{"compound": "rhombohedral Mg₂AuZnSn₂", "space_group": "R3m", "system": "Pb atom occupying a Mg lattice site (Pb(Mg)) (4-fold site), 1/8 substitution", "method": "GGA-PBEsol", "remark": "doubtful", "ΔE_sub [eV]": 1.04}
{"compound": "trigonal Si₃Ge₂Sn", "space_group": "P3m1", "system": "As atom occupying a Ge lattice site (As(Ge)) (site 4 of 4), 1/12 substitution", "method": "GGA-PBE", "remark": "doubtful: it includes the strain energy of another functional's geometry", "ΔE_sub [eV]": 0.50}
{"compound": "LaPdCu4", "space_group": "R3m", "system": "In substituting for Pd, 1 in 4", "method": "GGA-PBE", "remark": "doubtful: it includes the strain energy of another functional's geometry", "ΔE_sub [eV]": 1.18}
{"compound": "MgZnSnO4", "space_group": "Imma", "system": "Bi substituting for Sn, 1 in 4", "method": "GGA-PBE", "remark": "doubtful: it includes the strain energy of another functional's geometry", "ΔE_sub [eV]": 2.73}